Computed values

r²SCAN+U gives MnO₆SeSr (No. 149) (at 300 K) a lattice thermal conductivity along the a axis within a single 100 nm grain of 9.8 W/(m K), a lattice thermal conductivity κL of an individual 100 nm crystallite along the b axis of 9.8 W/(m K) and a κL along c in a single 100 nm grain of 4.2 W/(m K).
DFT-r2SCAN gives shirokshinite (F₂KMg₂NaO₁₀Si₄) (at 300 K) a lattice thermal conductivity along the a axis within a single 100 nm grain of 9.8 W/(m K), a lattice thermal conductivity κL of an individual 100 nm crystallite along the b axis of 9.8 W/(m K) and a κL along c in a single 100 nm grain of 1.0 W/(m K).
DFT-r2SCAN gives barium bismuth oxide (Ba₅Bi₂O₁₀) (No. 9) (at 300 K) a lattice thermal conductivity along the a axis within a single 100 nm grain of 0.68 W/(m K), a lattice thermal conductivity κL of an individual 100 nm crystallite along the b axis of 0.67 W/(m K) and a κL along c in a single 100 nm grain of 0.76 W/(m K).
DFT-r2SCAN predicts that RbYO2 (R-3m) (at 300 K) has a lattice thermal conductivity along the a axis within a single 100 nm grain of 7.2 W/(m K), a lattice thermal conductivity κL of an individual 100 nm crystallite along the b axis of 7.2 W/(m K) and a κL along c in a single 100 nm grain of 3.2 W/(m K).
DFT-r2SCAN predicts that titanium platinum indium antimonide (Ti₂Pt₂InSb) (No. 122) (at 300 K) has a lattice thermal conductivity along the a axis within a single 100 nm grain of 6.3 W/(m K), a lattice thermal conductivity κL of an individual 100 nm crystallite along the b axis of 6.3 W/(m K) and a κL along c in a single 100 nm grain of 5.9 W/(m K).
r²SCAN+rVV10 gives Nb3SeI3Br4 (P3m1) (at 300 K) a lattice thermal conductivity along the a axis within a single 100 nm grain of 2.5 W/(m K), a lattice thermal conductivity κL of an individual 100 nm crystallite along the b axis of 2.5 W/(m K) and a κL along c in a single 100 nm grain of 0.54 W/(m K).
DFT-r2SCAN predicts that Ti2Pd2GaBi (I-42d) (at 300 K) has a lattice thermal conductivity along the a axis within a single 100 nm grain of 3.5 W/(m K), a lattice thermal conductivity κL of an individual 100 nm crystallite along the b axis of 3.5 W/(m K) and a κL along c in a single 100 nm grain of 3.4 W/(m K).
DFT-r2SCAN gives Mg2GeO4 (Imma) (at 300 K) a lattice thermal conductivity along the a axis within a single 100 nm grain of 9.1 W/(m K), a lattice thermal conductivity κL of an individual 100 nm crystallite along the b axis of 12 W/(m K) and a κL along c in a single 100 nm grain of 9.7 W/(m K).
DFT-r2SCAN gives La3Y13O24 (C2) (at 300 K) a lattice thermal conductivity along the a axis within a single 100 nm grain of 4.1 W/(m K), a lattice thermal conductivity κL of an individual 100 nm crystallite along the b axis of 3.9 W/(m K) and a κL along c in a single 100 nm grain of 4.2 W/(m K).
r²SCAN+U predicts that magnesium chromium vanadium oxide (Mg₂CrV₃O₈) (No. 148) (at 600 K) has a lattice thermal conductivity along the a axis within a single 100 nm grain of 8.6 W/(m K), a lattice thermal conductivity κL of an individual 100 nm crystallite along the b axis of 8.6 W/(m K) and a κL along c in a single 100 nm grain of 9.1 W/(m K).
DFT-r2SCAN predicts that scheelite dysprosium orthovanadate (at 600 K) has a lattice thermal conductivity along the a axis within a single 100 nm grain of 3.0 W/(m K), a lattice thermal conductivity κL of an individual 100 nm crystallite along the b axis of 3.0 W/(m K) and a κL along c in a single 100 nm grain of 2.6 W/(m K).
r²SCAN+U predicts that cobalt metaborate (No. 15) (at 300 K) has a lattice thermal conductivity along the a axis within a single 100 nm grain of 7.2 W/(m K), a lattice thermal conductivity κL of an individual 100 nm crystallite along the b axis of 9.0 W/(m K) and a κL along c in a single 100 nm grain of 13 W/(m K).
r²SCAN+rVV10 gives zinc manganese indium sulfide (ZnMnIn₄S₈) (No. 8) (at 600 K) a lattice thermal conductivity along the a axis within a single 100 nm grain of 0.51 W/(m K), a lattice thermal conductivity κL of an individual 100 nm crystallite along the b axis of 2.5 W/(m K) and a κL along c in a single 100 nm grain of 2.3 W/(m K).
r²SCAN+rVV10 predicts that AsGaGeS (No. 156) (at 300 K) has a lattice thermal conductivity along the a axis within a single 100 nm grain of 15 W/(m K), a lattice thermal conductivity κL of an individual 100 nm crystallite along the b axis of 15 W/(m K) and a κL along c in a single 100 nm grain of 0.99 W/(m K).
r²SCAN+rVV10 gives FrCmCl₄ (No. 2) (at 300 K) a lattice thermal conductivity along the a axis within a single 100 nm grain of 0.43 W/(m K), a lattice thermal conductivity κL of an individual 100 nm crystallite along the b axis of 0.56 W/(m K) and a κL along c in a single 100 nm grain of 0.46 W/(m K).
r²SCAN+rVV10 gives Zr2TiS6 (C2/m) (at 300 K) a lattice thermal conductivity along the a axis within a single 100 nm grain of 1.5 W/(m K), a lattice thermal conductivity κL of an individual 100 nm crystallite along the b axis of 4.0 W/(m K) and a κL along c in a single 100 nm grain of 2.1 W/(m K).
r²SCAN+rVV10 predicts that barium strontium silver arsenide (BaSrAg₂As₂) (No. 164) (at 300 K) has a lattice thermal conductivity along the a axis within a single 100 nm grain of 2.3 W/(m K), a lattice thermal conductivity κL of an individual 100 nm crystallite along the b axis of 2.3 W/(m K) and a κL along c in a single 100 nm grain of 1.5 W/(m K).
DFT-r2SCAN predicts that apatite-type Ba₅FO₁₂V₃ (at 300 K) has a lattice thermal conductivity along the a axis within a single 100 nm grain of 0.94 W/(m K), a lattice thermal conductivity κL of an individual 100 nm crystallite along the b axis of 0.94 W/(m K) and a κL along c in a single 100 nm grain of 1.0 W/(m K).
DFT-r2SCAN gives Cu₂In₂S₃Se (No. 5) (at 300 K) a lattice thermal conductivity along the a axis within a single 100 nm grain of 2.9 W/(m K), a lattice thermal conductivity κL of an individual 100 nm crystallite along the b axis of 2.5 W/(m K) and a κL along c in a single 100 nm grain of 2.7 W/(m K).
DFT-r2SCAN gives GeNaO₄Y (No. 62) (at 300 K) a lattice thermal conductivity along the a axis within a single 100 nm grain of 3.0 W/(m K), a lattice thermal conductivity κL of an individual 100 nm crystallite along the b axis of 4.3 W/(m K) and a κL along c in a single 100 nm grain of 3.4 W/(m K).
r²SCAN+rVV10 predicts that InAsTe3 (P21/m) (at 300 K) has a lattice thermal conductivity along the a axis within a single 100 nm grain of 0.94 W/(m K), a lattice thermal conductivity κL of an individual 100 nm crystallite along the b axis of 1.4 W/(m K) and a κL along c in a single 100 nm grain of 0.29 W/(m K).
DFT-r2SCAN gives NdTaO4 (P2/c) (at 600 K) a lattice thermal conductivity along the a axis within a single 100 nm grain of 3.1 W/(m K), a lattice thermal conductivity κL of an individual 100 nm crystallite along the b axis of 2.4 W/(m K) and a κL along c in a single 100 nm grain of 3.2 W/(m K).
DFT-r2SCAN gives La₂O₄SeSi (No. 57) (at 300 K) a lattice thermal conductivity along the a axis within a single 100 nm grain of 1.6 W/(m K), a lattice thermal conductivity κL of an individual 100 nm crystallite along the b axis of 2.0 W/(m K) and a κL along c in a single 100 nm grain of 1.6 W/(m K).
DFT-r2SCAN predicts that strontium fluorapatite (S-FAP) (at 300 K) has a lattice thermal conductivity along the a axis within a single 100 nm grain of 1.1 W/(m K), a lattice thermal conductivity κL of an individual 100 nm crystallite along the b axis of 1.1 W/(m K) and a κL along c in a single 100 nm grain of 1.2 W/(m K).